{"formula": "RuO2", "sg": "P42/mnm", "xc": "revTPSS", "density of states within about 0.4 eV of the Fermi level [states/eV per atom]": 0.587}